Computed values

With ωB97M-V/SMD//B3LYP-D4, we obtain for INT1 for aqueous HF2⁻/NH4⁺-mediated Ta–O cleavage in TaO(OH)2–OTaO(OH)2 (Ta2O5 cluster model) (3 further explicit waters, etchant at 1 mol/L, its parts already together, a path on which the metal first binds the new group; at this point: with the bond whole and a new group other than water on the metal) a Ta–O(leaving group) Wiberg bond index of 0.65.

With ωB97M-V/SMD//B3LYP-D4, we obtain for the second transition state in the aqueous cleavage of the Ta-O bond of TaO(OH)2-OTaO(OH)2 (a cluster model of Ta2O5) by HF2⁻ (1 further explicit water, etchant at 1 mol/L, a path on which the metal first binds the new group; at this point: Ta-F forms and H transfer) a Ta–O(leaving group) Wiberg bond index of 1.08, an IAO charge on the central Ta atom of 2.06 e, an IAO charge on the leaving O of -0.81 e and a forming-bond Ta–F Wiberg index of 0.05.

Calculations on the third intermediate in the aqueous cleavage of the Ta-O bond of TaO(OH)2-OTaO(OH)2 (a cluster model of Ta2O5) by H2O2 (keeping its O-O bond) (3 further explicit waters, etchant at 1 mol/L, a path on which the metal first binds the new group; at this point: with the bond whole and a new group other than water on the metal) with ωB97M-V/SMD//B3LYP-D4 yield a Ta–O(leaving group) Wiberg bond index of 0.51.

With ωB97M-V/SMD//B3LYP-D4, we obtain for the TS of water-induced Ta–O bond cleavage in TaO(OH)2–OTaO(OH)2, a Ta2O5 cluster model, in aqueous solution (3 further explicit waters, in pure water, hydrolysis; at this point: Ta-O breaks and H transfer) a Ta–O(leaving group) Wiberg bond index of 0.09, an IAO charge on the central Ta atom of 1.92 e and an IAO charge on the leaving O of -0.81 e.